Calculated properties

## ordered Sn0.5Si0.5O2 (#5), +1.5% biaxial strain in the (100) plane
SevenNet-0 (machine-learned potential) results
total energy per atom referenced to zero strain: 1.458 meV atom⁻¹
mean in-plane normal stress in the tension-positive convention: 0.784 GPa